K4Ti3S14 (C2/c) by r²SCAN → hole effective mass at 16° from the a* axis 0.48 m₀, hole band mass in a direction inclined at 16° to [001] 4.0 m₀, hole mass along the b-axis 9.3 m₀
Cs3HoSb2 (Ibam) by r2SCAN+rVV10 → hole effective mass along c 0.44 m₀, a-axis hole mass m_h,a 0.59 m₀, hole mass along the b-axis 7.0 m₀
Cs2NiPd3F12 (C2/m) by r2SCAN+U → hole mass along the b-axis 0.97 m₀, hole eff. mass (5° from [10−1]) 23 m₀
C4H14ClErO9 (C2/c) by r2SCAN+rVV10 → effective hole mass along a direction 9° from the a axis 1.8 m₀, hole mass along the b-axis 2.8 m₀, effective hole mass along a direction tilted 9° from the normal to the a–b plane 6.5 m₀
CsLiThTe3 (Cmcm) by r2SCAN+rVV10 → a-axis hole mass m_h,a 1.2 m₀, hole effective mass along c 1.8 m₀, hole mass along the b-axis 1.9 m₀
FrHgCl2 (I4mm) by r2SCAN+rVV10 → ab-plane hole mass 0.67 m₀, hole effective mass along c 0.21 m₀
C20H28N2O10 (P-1) by r2SCAN+rVV10 → effective hole mass along a direction 8° from the a axis 6.4 m₀, m_h* (20° from b) 23 m₀, effective hole mass along a direction tilted 10° from the normal to the a–b plane 44 m₀
Na2CdSnCl6 (R3) by r2SCAN+rVV10 → ab-plane hole mass 3.0 m₀, hole effective mass along c 1.6 m₀
HgCd2O2Cl2 (C2/m) by r²SCAN → hole mass along the b-axis 1.1 m₀, effective hole mass along a direction 2° from the a axis 2.2 m₀, effective hole mass along a direction tilted 2° from the normal to the a–b plane 11 m₀
Sr2YAsO6 (R-3) by r²SCAN → ab-plane hole mass 2.6 m₀, hole effective mass along c 2.7 m₀
K2Rh2USe6 (C2/m) by r2SCAN+rVV10 → hole mass along the b-axis 27 m₀, hole effective mass at 18° from the a* axis 44 m₀
C21H28N2O6 (P1) by r2SCAN+rVV10 → a-axis hole mass m_h,a 0.74 m₀
KNa3FeH6 (R-3m) by r²SCAN → hole effective mass along c 4.6 m₀
C12H14N2NiO4 (C2/c) by r2SCAN+rVV10 → hole mass along the b-axis 10 m₀, hole effective mass along c 22 m₀
BeTe (P42/mnm) by r²SCAN → ab-plane hole mass 0.48 m₀, hole effective mass along c 0.97 m₀
Ba3Y2MoO9 (Immm) by r²SCAN → hole mass along the b-axis 0.27 m₀
hexagonal rubidium nickel fluoride (P63/mmc) by r2SCAN+U → ab-plane hole mass 50 m₀, hole effective mass along c 18 m₀
Ca5Bi3F (I4/mcm) by r2SCAN+rVV10 → ab-plane hole mass 0.22 m₀, hole effective mass along c 1.1 m₀
C26H24N6O4 (P-1) by r2SCAN+rVV10 → hole effective mass at 9° from the a* axis 9.6 m₀, m_h* (3° from b) 24 m₀
Cs3TlNi2F9 (P-3m1) by r2SCAN+U → ab-plane hole mass 7.5 m₀
FrGdTe4 (P4/nbm) by r2SCAN+rVV10 → ab-plane hole mass 0.32 m₀
CsDyZnTe3 (Cmcm) by r2SCAN+rVV10 → a-axis hole mass m_h,a 0.18 m₀, hole effective mass along c 1.3 m₀, hole mass along the b-axis 2.4 m₀
FrCmCl4 (P-1) by r2SCAN+rVV10 → hole eff. mass (8° from [110]) 3.6 m₀, hole eff. mass (8° from [1−10]) 7.8 m₀, effective hole mass along a direction tilted 8° from the normal to the a–b plane 20 m₀
Li2YPuS4 (P2/m) by r²SCAN → hole mass along the b-axis 0.45 m₀, hole band mass in a direction inclined at 5° to [001] 1.9 m₀, hole effective mass at 5° from the a* axis 18 m₀